First-principles data

Crystal	Case	Method	Remark	Result
amorphous gallium-zinc oxide (2:1 Ga:Zn)	O atom (bonded to 3 Ga at 1.84 to 2.22 Å), quenched structure 3, no defects	HSE06 on r²SCAN geometries	such values missed their lab check; a learned potential made the glass	C_Q(¹⁷O) 5.90 MHz
amorphous indium-gallium oxide (1:2 In:Ga)	O atom (neighbours Ga at 1.86 Å (which has 4 O), In at 2.02 Å (4 O), In at 2.34 Å (5 O); 1.7 Å from the defect) at an O vacancy (charge +2; the missing O was bonded to 2 In and 1 Ga; nearest metals In at 1.6 Å, Ga at 2.6 Å, In at 2.6 Å, Ga at 3.1 Å and Ga at 3.6 Å)	LAK on r²SCAN geometries	such values missed their lab check; a learned potential made the glass; includes a lasting rearrangement of the glass	C_Q(¹⁷O) 6.75 MHz; electric field gradient asymmetry parameter 0.20